Calculated properties

Within r2SCAN, the H-vacancy pair (H(i)–V(Se)) in 2H-Se2W (2H, expt. lattice, +1 charge state) is found to have a W Bader charge (mean of 3 atoms, 2.2 Å from defect centre) of 1.05 e, a Bader partial charge q on one selenium atom lying 3.1 Å from the defect center of -0.49 e, a Se Bader charge (mean of 6 atoms, 3.2 Å from defect centre) of -0.53 e, a W Bader charge (mean of 2 atoms, 4.0 Å from defect centre) of 1.08 e, a Se Bader charge (mean of 3 atoms, 4.0 Å from defect centre) of -0.54 e and a Se Bader charge (mean of 5 atoms, 4.4 Å from defect centre) of -0.50 e.
Within r²SCAN on r²SCAN+rVV10 geometries, a W atom (in C6O6W; bonded to 6 C) of reacted W(CO)6 (turned into C6H2NO6W (with NH2 from the slab, on Si)) on β-Si3N4(0001) surface with 6.0 NH2 and 6.0 NH groups per nm² (adsorbed at an areal density of 0.67/nm²) (remark: other products may be lower) is found to have a Bader charge on W in the ground state of 1.57 e, a Bader charge on core-ionised W, counting the hole's positive charge of 1.29 e and an extra electrons in the adsorbate's Bader volumes with the core hole relative to the ground state (overestimate of charge transfer) of 0.13.